Simulation summary

formula & space group & case & functional & remark & average outward displacement of the defect's nearest neighbors [Å] & largest host-atom relaxation distance [Å] \\
\hline
MgAu$_3$Cu & No. 15 & neutral vacancy on the Mg sublattice, 30-atom supercell & DFT (r2SCAN) & - & -0.056 & 0.119 \\
Fe$_4$PdNi$_7$ & No. 2 & neutral vacancy on the Ni sublattice (site 1 of 4), 24-atom supercell & DFT (r2SCAN) & - & -0.021 & 0.125 \\
Mg7Ga4 & P-6m2 & neutral Ga vacancy (10-fold site), 33-atom cell & DFT (r2SCAN) & - & -0.090 & 0.489 \\
LaRh$_2$B$_2$N & No. 139 & neutral vacancy on the La sublattice, 30-atom supercell & DFT (r2SCAN) & - & 0.104 & 0.105 \\
Sc4InC2S & P-6m2 & neutral S-on-In antisite, 32-atom cell & DFT (r2SCAN) & - & -0.013 & 0.054 \\
Ta$_3$Sn & No. 123 & neutral vacancy on the Sn sublattice, 32-atom supercell & DFT (r2SCAN) & - & -0.073 & 0.130 \\
Sn$_2$GeSi & No. 40 & neutral vacancy on the Ge sublattice, 32-atom supercell & DFT (r2SCAN) & - & -0.491 & 1.990 \\
PtAl$_4$Si & No. 123 & neutral vacancy on the Si sublattice, 24-atom supercell & DFT (r2SCAN) & - & -0.096 & 0.099 \\
WPt & No. 38 & neutral Pt antisite on the W site (next to 8 Pt and 4 W), 36-atom supercell & DFT (r2SCAN) & - & 0.015 & 0.053 \\
AuBiOS & No. 67 & neutral Bi antisite on the S site, 32-atom supercell & DFT (PBEsol) & - & 0.294 & 0.349 \\
Zr$_2$In & No. 194 & neutral vacancy on the Zr sublattice (14-fold site), 36-atom supercell & DFT (r2SCAN) & - & -0.010 & 0.247 \\
Hf3Se2Te4 & P3m1 & neutral Te-on-Se antisite (site 2 of 2), 36-atom cell & r2SCAN+D3(BJ) & - & 0.066 & 0.077 \\
V$_3$Mo$_5$N$_8$ & No. 164 & neutral vacancy on the Mo sublattice (site 2 of 3), 32-atom supercell & DFT (r2SCAN) & - & 0.003 & 0.106 \\
Zn$_4$SeTe$_3$ & No. 215 & neutral Te antisite on the Se site, 32-atom supercell & DFT (r2SCAN) & - & 0.140 & 0.140 \\
Mg$_2$HfTiN$_4$ & No. 10 & neutral Hf antisite on the Ti site, 32-atom supercell & DFT (r2SCAN) & - & 0.053 & 0.063 \\
Fe6Co4PdNi & P2/m & neutral Co vacancy (site 2 of 2), 24-atom cell & DFT (PBEsol) & - & -0.038 & 0.110 \\
AgMnO2 & C2/m & neutral O vacancy, 36-atom cell & DFT (r2SCAN) & not the ground state & -0.122 & 0.438 \\
W2Mo13 & P-1 & neutral Mo vacancy (site 6 of 7), 30-atom cell & DFT (r2SCAN) & - & -0.010 & 0.035 \\
Hf$_6$ZrCN$_6$ & No. 160 & neutral vacancy on the Hf sublattice (site 3 of 6), 42-atom supercell & DFT (r2SCAN) & - & 0.112 & 0.122 \\
Ba$_2$Pd$_3$AgSb$_4$ & No. 115 & neutral vacancy on the Sb sublattice (site 1 of 3), 30-atom supercell & DFT (r2SCAN) & - & 0.116 & 0.124 \\
Sc2HfZr4Ti & P4/mmm & neutral Ti-on-Sc antisite (next to 4 Hf and 8 Zr), 32-atom cell & DFT (r2SCAN) & - & -0.059 & 0.069 \\
HfTa$_4$Nb$_2$C$_7$ & No. 12 & neutral vacancy on the Ta sublattice (site 2 of 2), 28-atom supercell & DFT (r2SCAN) & - & 0.076 & 0.150 \\
Ca$_3$Mg$_2$Al & No. 10 & neutral Mg antisite on the Al site, 48-atom supercell & DFT (r2SCAN) & - & 0.087 & 0.116 \\
Ti$_2$Si$_3$C$_5$ & No. 44 & neutral vacancy on the C sublattice (next to 1 Si and 3 Ti), 50-atom supercell & DFT (r2SCAN) & - & -0.072 & 0.121 \\
Mo$_4$Se$_3$Te$_5$ & No. 6 & neutral vacancy on the Te sublattice (site 5 of 5), 24-atom supercell & r2SCAN+rVV10 & - & -0.079 & 0.152 \\
Sc6IrO12 & R-3 & neutral Ir-on-Sc antisite, 38-atom cell & DFT (r2SCAN) & - & -0.111 & 0.239 \\
Zr2Ta2MoC5 & C2/m & neutral Mo-on-Ta antisite, 30-atom cell & DFT (r2SCAN) & - & 0.025 & 0.035 \\
GaGe$_2$Sb & No. 122 & neutral Ga antisite on the Ge site, 32-atom supercell & DFT (r2SCAN) & - & -0.017 & 0.033 \\
Ca2 Ge1 Rh1 Sn1 & C2/m, no. 12 & neutral Rh vacancy (V_Rh), 30-atom cell & DFT (r2SCAN) & - & 0.028 & 0.227 \\
Y$_8$CGe$_3$Te$_4$ & No. 166 & neutral vacancy on the Te sublattice (site 1 of 2), 32-atom supercell & DFT (r2SCAN) & - & 0.224 & 0.225 \\
Fe6Co2PdNi3 & P2/m & neutral Ni-on-Fe antisite (next to 3 Co, 4 Fe, 3 Ni and 2 Pd), 24-atom cell & DFT (PBEsol) & - & -0.015 & 0.045 \\
gersdorffite (nickel sulfarsenide) & No. 198 & neutral S antisite on the As site, 24-atom supercell & DFT (r2SCAN) & - & -0.057 & 0.112 \\